Computed values

DFT (PBEsol) predicts that Na9Sn4 (space group Cmcm) (+3% biaxial strain in the (001) plane, other dimensions held) has a theoretical band gap of 0.00 eV.
MS2 gives HgZnSe$_{2}$ (space group P3m1, #156) (+2% strain along [0001], no Poisson relaxation) (remark: doubtful: so small a gap may close between the k-points) a theoretical band gap of 0.03 eV.
WC predicts that CdHgSTe (space group P4/mmm, #123) (at the lattice parameters of GeHgSTe) has a theoretical band gap of 0.00 eV.
PBE0 predicts that WSiGe (space group P3$_{2}$12, #153) (remark: doubtful: the run may have ended in a false, metastable or unconverged electronic or spin state) has a theoretical band gap of 0.00 eV.
HSE06@PBE predicts that SiCl$_{3}$ (space group C2/m, #12) has a theoretical band gap of 6.11 eV.
DFT (LDA) gives Sn3S5Se (space group P3m1) (-1.5% biaxial strain in the (0001) plane) a theoretical band gap of 0.60 eV.
HSE06@PBE gives In3GaAl2N6 (space group Cm) (-3% uniaxial strain along [100], other dimensions held) a theoretical band gap of 1.83 eV.
DFT (LDA) predicts that SnGeSb$_{4}$Te$_{8}$ (space group R-3m, #166) (remark: doubtful: the gap is so narrow that the bands may be crossed or inverted) has a theoretical band gap of 0.13 eV.
DFT (PBE) gives Mn$_{3}$Fe$_{3}$GaSi (space group R3m, #160) (+1% uniaxial deformation along [0001]) (remark: doubtful) a theoretical band gap of 0.00 eV.
hybrid DFT (HSE06) gives SrPbZr$_{2}$O$_{6}$ (space group Pmm2, #25) a theoretical band gap of 4.64 eV.
DFT (PBEsol) predicts that La$_{3}$MnBr$_{3}$ (space group Pm-3m, #221) (spin-paired calculation) has a theoretical band gap of 0.00 eV.
HSE06@PBE predicts that wurtzite LiF (space group P6$_{3}$mc, #186) has a theoretical band gap of 9.85 eV. Experimentally, LiF (Fm-3m) has a band gap of 14.2 eV (single crystal, direct).